ωB97M-V/SMD//B3LYP-D4 with 12 explicit outer waters predicts that the aqueous half-reaction [CuF(H2O)5]⁺ + e⁻ ⇌ [CuF(H2O)3] + 2 H2O (remark: the method's mean absolute error on like measurements is 0.19 V) has a standard reduction potential E° versus the standard hydrogen electrode of 0.05 V.
ωB97M-V/SMD//B3LYP-D4 with 12 explicit outer waters gives the aqueous half-reaction [RuO(H2O)5]²⁺ + e⁻ ⇌ [Ru(OH)2(H2O)4]⁺ (remark: the method's mean absolute error on like measurements is 0.19 V) a standard reduction potential E° versus the standard hydrogen electrode of 1.09 V.
PBE0-D3(BJ)/SMD//B3LYP-D4 with 12 explicit outer waters gives the aqueous half-reaction [PtCl3(OH)(H2O)2] + 2 e⁻ ⇌ [PtCl3(OH)]²⁻ + 2 H2O (remark: the method's mean absolute error on like measurements is 0.19 V) a standard reduction potential E° versus the standard hydrogen electrode of 0.89 V.
ωB97M-V/C-PCM//B3LYP-D4 with no outer waters and a literature proton hydration energy predicts that the aqueous half-reaction [Fe(CH3N5)(OH)(H2O)4]²⁺ + e⁻ ⇌ [Fe(CH2N5)(H2O)5]⁺ (ligand, in any protonation state: 5-aminotetrazolate) (remark: the same calculation in ωB97M-V/SMD missed its lab check) has a standard reduction potential E° versus the standard hydrogen electrode of 1.35 V.
r2SCAN-D4/SMD//B3LYP-D4 with no outer waters and a literature proton hydration energy gives the aqueous half-reaction [CuF(H2O)5]⁺ + e⁻ ⇌ [CuF(H2O)2] + 3 H2O (remark: the same calculation in ωB97M-V/SMD missed its lab check; the method's mean absolute error on like measurements is 0.26 V) a standard reduction potential E° versus the standard hydrogen electrode of 0.11 V.
PBE0-D3(BJ)/SMD//B3LYP-D4 with 12 explicit outer waters predicts that the aqueous half-reaction [Cu(C6H4NO2)(H2O)4]⁺ + e⁻ ⇌ [Cu(C6H4NO2)(H2O)] + 3 H2O (ligand, in any protonation state: picolinate) (remark: the method's mean absolute error on like measurements is 0.19 V) has a standard reduction potential E° versus the standard hydrogen electrode of 0.16 V.
r2SCAN-D4/SMD//B3LYP-D4 with 12 explicit outer waters predicts that the [VOF₂(H₂O)₃]⁺/⁰ couple in water (remark: the method's mean absolute error on like measurements is 0.30 V) has a standard reduction potential E° versus the standard hydrogen electrode of 0.65 V.
r2SCAN-D4/SMD//B3LYP-D4 with 12 explicit outer waters predicts that the aqueous half-reaction [Cu(H2O)6]³⁺ + e⁻ ⇌ [Cu(H2O)6]²⁺ (remark: the method's mean absolute error on like measurements is 0.30 V; a species often fell apart among outer waters) has a standard reduction potential E° versus the standard hydrogen electrode of 1.73 V.
ωB97M-V/C-PCM//B3LYP-D4 with no outer waters predicts that the aqueous half-reaction [MoO2F3(H2O)]⁻ + H⁺ + e⁻ ⇌ [MoOF3(OH)(H2O)]⁻ (remark: the same calculation in ωB97M-V/SMD missed its lab check) has a standard reduction potential E° versus the standard hydrogen electrode of 0.34 V.
PBE0-D3(BJ)/SMD//B3LYP-D4 with 12 explicit outer waters gives the aqueous half-reaction [Cu(NO3)(H2O)5]⁺ + e⁻ ⇌ [Cu(NO3)(H2O)3] + 2 H2O (ligand, in any protonation state: nitrate) (remark: the method's mean absolute error on like measurements is 0.19 V) a standard reduction potential E° versus the standard hydrogen electrode of 0.27 V.
LC-ωPBE-D3(BJ)/SMD//B3LYP-D4 with no outer waters and a literature proton hydration energy gives the aqueous half-reaction [Co(H2PO4)(H2O)5]²⁺ + e⁻ ⇌ [Co(H2PO4)(H2O)5]⁺ (ligand, in any protonation state: phosphate) (remark: the same calculation in ωB97M-V/SMD missed its lab check; the method's mean absolute error on like measurements is 0.44 V) a standard reduction potential E° versus the standard hydrogen electrode of 2.32 V.
r2SCAN-D4/SMD//B3LYP-D4 with 12 explicit outer waters predicts that the aqueous half-reaction [Ce(OH)3(H2O)4]⁺ + H⁺ + e⁻ ⇌ [Ce(OH)2(H2O)5]⁺ (remark: the method's mean absolute error on like measurements is 0.30 V; Ce's f orbital was held fixed, which can move it by several kJ/mol) has a standard reduction potential E° versus the standard hydrogen electrode of 0.54 V.